Computed values

Y₃O₄ (space group Fd3̄m) | DFT-r2SCAN | largest local moment: 0.03 μ_B | saturation magnetization: 0.04 T | absolute DOS spin polarization at EF: 14 %
Al₂MnTe₄ (space group P3̄m1) | r2SCAN+rVV10 | largest local moment: 4.39 μ_B | saturation magnetization: 0.00 T | lowest energy among non-FM spin configurations, referenced to FM: -17 meV per magnetic atom
CdMn4Se5 (space group Cmcm) | r2SCAN+rVV10 | largest local moment: 4.34 μ_B | saturation magnetization: 0.00 T | lowest energy among non-FM spin configurations, referenced to FM: -148 meV per magnetic atom
LaMn2P2 (space group I4/mmm) | DFT-r2SCAN | largest local moment: 3.48 μ_B | saturation magnetization: 0.00 T | absolute DOS spin polarization at EF: 0.00 % | lowest energy among non-FM spin configurations, referenced to FM: -202 meV per magnetic atom
Ru₂MnTa (space group Fm3̄m) | DFT-r2SCAN | largest local moment: 3.83 μ_B | saturation magnetization: 0.00 T | absolute DOS spin polarization at EF: 0.00 % | lowest energy among non-FM spin configurations, referenced to FM: -6 meV per magnetic atom
Fe2SeS2 (space group P21/c) | r2SCAN+rVV10 | largest local moment: 3.40 μ_B | saturation magnetization: 0.00 T | lowest energy among non-FM spin configurations, referenced to FM: -184 meV per magnetic atom
VSr₃Sb₃ (space group Pnma) | DFT-r2SCAN | largest local moment: 2.22 μ_B | saturation magnetization: 0.10 T | absolute DOS spin polarization at EF: 100 % | lowest energy among non-FM spin configurations, referenced to FM: 8 meV per magnetic atom
Co₆MgP₄ (space group P6̄m2) | DFT-r2SCAN (remark: the magnetic order is undecided) | largest local moment: 0.49 μ_B | saturation magnetization: 0.19 T | absolute DOS spin polarization at EF: 27 % | lowest energy among non-FM spin configurations, referenced to FM: 3 meV per magnetic atom
CrPtZnO₃ (space group R3m) | r2SCAN+U (remark: the magnetic order is undecided) | largest local moment: 2.47 μ_B | saturation magnetization: 0.25 T | absolute DOS spin polarization at EF: 2 % | lowest energy among non-FM spin configurations, referenced to FM: -1 meV per magnetic atom
NiAlO2 (space group C222) | r2SCAN+U | largest local moment: 1.05 μ_B | saturation magnetization: 0.00 T | lowest energy among non-FM spin configurations, referenced to FM: -6 meV per magnetic atom
Ba2CaY2C3 (space group P63/mmc) | DFT-r2SCAN | largest local moment: 0.09 μ_B | saturation magnetization: 0.00 T | absolute DOS spin polarization at EF: 0.00 % | lowest energy among non-FM spin configurations, referenced to FM: -32 meV per magnetic atom
AuCrMg₂ (space group P4/mmm) | DFT-r2SCAN | largest local moment: 3.24 μ_B | saturation magnetization: 0.04 T | absolute DOS spin polarization at EF: 2 %